Calculated properties

| formula | case | functional | remark | result |
|---|---|---|---|---|
| In-Ga-Zn oxide (amorphous, 1:1:2 metal atomic ratio) | Zn atom (neighbours O at 1.89, 1.93 and 1.94 Å; nearest metal Zn at 2.92 Å; 1.82 Å from the defect) at an O vacancy (charge +1; the missing O was bonded to 1 In, 1 Ga and 2 Zn; nearest metals Zn at 1.8 Å, In at 2.0 Å, Zn at 2.3 Å, Ga at 2.5 Å and Zn at 3.2 Å) | HSE06 on r2SCAN geometries | a learned potential made the glass; it may ionize in a larger cell; this form is never the stable one in HSE06 | local s spin magnetization inside the PAW sphere 0.034 electrons; atomic p spin population (PAW sphere) 0.033 electrons; d-orbital spin population in the atom's PAW sphere 0.009 electrons |
| InGaZnO$_4$ with an amorphous structure | O atom (neighbours Ga at 1.90 Å (which has 5 O), Zn at 1.98 Å (3 O), In at 2.19 Å (4 O), In at 2.42 Å (4 O); 2.84 Å from the defect) at an O vacancy (charge +1; the missing O was bonded to 2 In, 1 Ga and 1 Zn; nearest metals Zn at 2.2 Å, In at 2.2 Å, In at 2.4 Å, Ga at 2.8 Å and Zn at 3.2 Å) | r2SCAN | a learned potential made the glass; it may ionize in a larger cell; this form is never the stable one in HSE06 | local s spin magnetization inside the PAW sphere 0.012 electrons; atomic p spin population (PAW sphere) 0.054 electrons |
| In-Ga-Zn oxide (amorphous, 2:1:3 metal atomic ratio) | In atom (neighbours O at 2.11, 2.15, 2.16 and 2.22 Å; nearest metal In at 3.02 Å; 3.68 Å from the defect) with the most spin in its sphere at an O vacancy holding one H (charge 0; as H on metal; the missing O was bonded to 3 In and 1 Zn; nearest metals In at 2.0 Å, In at 2.1 Å, Zn at 2.4 Å, Zn at 3.2 Å and Zn at 3.2 Å) | LAK on r2SCAN geometries | a learned potential made the glass; it may ionize in a larger cell; this form is never the stable one in HSE06 | local s spin magnetization inside the PAW sphere 0.099 electrons; atomic p spin population (PAW sphere) 0.050 electrons; d-orbital spin population in the atom's PAW sphere 0.004 electrons |
| amorphous In-Zn oxide (In:Zn = 1:2) | Zn atom (neighbours O at 1.86 and 1.89 Å; nearest metal In at 3.01 Å; 1.89 Å from the defect) at an O vacancy (charge +1; the missing O was bonded to 1 In and 3 Zn; nearest metals Zn at 1.9 Å, Zn at 2.5 Å, In at 2.5 Å, Zn at 2.7 Å and Zn at 3.0 Å) | HSE06 on r2SCAN geometries | a learned potential made the glass; this form is never the stable one in HSE06 | local s spin magnetization inside the PAW sphere 0.059 electrons; atomic p spin population (PAW sphere) 0.050 electrons; d-orbital spin population in the atom's PAW sphere 0.008 electrons |
| Ga$_2$O$_3$ with an amorphous structure | Ga atom (neighbours O at 1.83, 1.86, 1.87 and 1.87 Å; nearest metal Ga at 2.78 Å; 4.01 Å from the defect) at an O vacancy (charge +1; the missing O was bonded to 3 Ga; nearest metals Ga at 1.7 Å, Ga at 2.0 Å, Ga at 2.3 Å, Ga at 3.1 Å and Ga at 3.6 Å) | LAK on r2SCAN geometries | a learned potential made the glass; this form is never the stable one in HSE06 | local s spin magnetization inside the PAW sphere 0.005 electrons; atomic p spin population (PAW sphere) 0.004 electrons; d-orbital spin population in the atom's PAW sphere 0.000 electrons |
| gallium zinc oxide (amorphous, 1 Ga per 1 Zn) | O atom (neighbours Ga at 1.84 Å (which has 4 O), Ga at 1.87 Å (3 O), Zn at 1.96 Å (3 O); 3.02 Å from the defect) at an O vacancy holding two H (charge +1; as H2; the missing O was bonded to 2 Ga and 2 Zn; nearest metals Ga at 1.9 Å, Zn at 2.4 Å, Zn at 3.0 Å, Zn at 3.0 Å and Ga at 3.1 Å) | HSE06 on r2SCAN geometries | a learned potential made the glass; this form is never the stable one in HSE06 | local s spin magnetization inside the PAW sphere 0.018 electrons; atomic p spin population (PAW sphere) 0.052 electrons |
| In-Ga-Zn oxide (amorphous, 1:3:6 metal atomic ratio) | H atom (neighbours Zn at 1.71 Å (which has 4 O), Zn at 1.72 Å (4 O); nearest O at 2.43 and 2.46 Å) with the most spin in its sphere at interstitial H (charge 0; as H on metal; nearest metals Zn at 1.7 Å, Zn at 1.7 Å, Ga at 2.5 Å, Zn at 2.9 Å and In at 3.4 Å) | HSE06 on r2SCAN geometries | a learned potential made the glass; the structure isn't a minimum in HSE06; this form is never the stable one in HSE06 | local s spin magnetization inside the PAW sphere 0.225 electrons |
| amorphous Ga-Zn oxide (Ga:Zn = 1:5) | O atom (neighbours Ga at 1.87 Å (which has 4 O), Zn at 1.90 Å (3 O), Zn at 2.01 Å (5 O), Zn at 2.20 Å (5 O); 3.04 Å from the defect) at an O vacancy (charge +1; the missing O was bonded to 4 Zn; nearest metals Zn at 1.8 Å, Zn at 1.9 Å, Zn at 2.0 Å, Zn at 2.4 Å and Zn at 3.1 Å) | r2SCAN | a learned potential made the glass; this form is never the stable one in HSE06 | local s spin magnetization inside the PAW sphere 0.004 electrons; atomic p spin population (PAW sphere) 0.051 electrons |
| In-Ga-Zn oxide (amorphous, 3:1:2 metal atomic ratio) | Zn atom (neighbours O at 1.83, 1.89 and 2.00 Å; H at 1.69 Å; nearest metal Zn at 2.65 Å; 1.69 Å from the defect) at an O vacancy holding two H (charge +1; as two H on metals; the missing O was bonded to 2 In, 1 Ga and 1 Zn; nearest metals In at 2.1 Å, In at 2.1 Å, Ga at 2.3 Å, Zn at 2.8 Å and Ga at 3.3 Å) | r2SCAN | a learned potential made the glass; this form is never the stable one in HSE06 | local s spin magnetization inside the PAW sphere -0.014 electrons; atomic p spin population (PAW sphere) 0.017 electrons; d-orbital spin population in the atom's PAW sphere 0.090 electrons |
| In-Ga-Zn oxide (amorphous, 1:4:1 metal atomic ratio) | O atom (neighbours Ga at 1.88 Å (which has 5 O), Ga at 1.89 Å (5 O), Ga at 2.02 Å (5 O); H at 2.18 Å; 2.18 Å from the defect) at interstitial H (charge 0; as H on metal; nearest metals Zn at 2.0 Å, Ga at 2.1 Å, Ga at 2.6 Å, Ga at 2.9 Å and Ga at 3.2 Å) | LAK on r2SCAN geometries | a learned potential made the glass; this form is never the stable one in HSE06 | local s spin magnetization inside the PAW sphere 0.006 electrons; atomic p spin population (PAW sphere) 0.122 electrons |
| In-Ga-Zn oxide (amorphous, 2:1:2 metal atomic ratio) | O atom (neighbours Ga at 1.87 Å (which has 5 O), Zn at 1.92 Å (4 O), Zn at 1.98 Å (5 O); 3.32 Å from the defect) at an O vacancy (charge +1; the missing O was bonded to 1 In and 3 Zn; nearest metals In at 2.2 Å, Zn at 2.2 Å, Zn at 2.3 Å, Zn at 2.5 Å and Zn at 3.7 Å) | HSE06 on r2SCAN geometries | a learned potential made the glass; it may ionize in a larger cell; this form is never the stable one in HSE06 | local s spin magnetization inside the PAW sphere 0.005 electrons; atomic p spin population (PAW sphere) 0.025 electrons |
| In-Ga-Zn oxide (amorphous, 3:1:1 metal atomic ratio) | In atom (neighbours O at 2.08, 2.10, 2.11, 2.16, 2.29 and 2.58 Å; nearest metal Zn at 2.92 Å; 4.84 Å from the defect) at an O vacancy (charge +1; the missing O was bonded to 3 In; nearest metals In at 1.9 Å, In at 2.1 Å, In at 2.7 Å, Zn at 3.2 Å and In at 3.6 Å) | LAK on r2SCAN geometries | a learned potential made the glass; this form is never the stable one in HSE06 | local s spin magnetization inside the PAW sphere 0.001 electrons; atomic p spin population (PAW sphere) 0.002 electrons; d-orbital spin population in the atom's PAW sphere 0.001 electrons |